Simulation summary

Calculations on MoSiGe (P3$_2$12) with B1WC yield a calculated smallest direct gap of 1.119 eV. With DD-RSH-CAM, we obtain for C4H20B4Cl2N2O6 (P-1) (+0.8% uniaxial strain along [010]) a calculated smallest direct gap of 8.345 eV. With DFT (r2SCAN), we obtain for AlGa$_3$PAs$_2$Sb (P1) a calculated smallest direct gap of 1.071 eV. With revTPSS, we obtain for bismuth indate (BiInO$_3$) (Pcca) a calculated smallest direct gap of 1.488 eV. Calculations on PbCaZnS$_3$ (Cmcm) with hybrid DFT (HSE06) yield a calculated smallest direct gap of 2.926 eV. With mTASK, we obtain for BiAs2InSe2Te4 (Pm) (-1.5% biaxial strain in the (001) plane) a calculated smallest direct gap of 0.514 eV. Calculations on Zr$_3$PtS$_6$Se$_2$ (C2/m) with rev-vdW-DF2 yield a calculated smallest direct gap of 0.575 eV. With DFT (PBEsol), we obtain for chalcopyrite AgGaS2 (I-42d) (+1% uniaxial strain along [100]) a calculated smallest direct gap of 0.953 eV. Measurements on unstrained AgGaS2 (chalcopyrite, I-42d) find a band gap of 2.68 eV.